DFT results

With r²SCAN, we obtain for tetragonal Ag2LaGeSb (No. 129) a formation energy per atom of -0.52 eV atom⁻¹.
With r²SCAN, we obtain for Ga2SbP2As (Pmm2) a formation energy per atom of -0.05 eV atom⁻¹.
With AM05, we obtain for orthorhombic Al2GaIn3P6 (No. 21) (remark: doubtful: it includes the strain energy of another functional's geometry) a formation energy per atom of -0.33 eV atom⁻¹.
With SOGGA11, we obtain for tetragonal Ni4Ta (No. 87) a formation energy per atom of -0.24 eV atom⁻¹.
With GGA-PBEsol, we obtain for tetragonal CoCs5SeO2 (No. 123) a formation energy per atom of -1.07 eV atom⁻¹.
Calculations on rhombohedral AlPtSr2 (No. 160) with LDA yield a formation energy per atom of -0.65 eV atom⁻¹.
With r²SCAN, we obtain for monoclinic Bi4As3Se (No. 6) a formation energy per atom of -0.05 eV atom⁻¹.
Calculations on tetragonal Al3Rh2Ru (No. 123) with GGA-PBEsol yield a formation energy per atom of -0.95 eV atom⁻¹.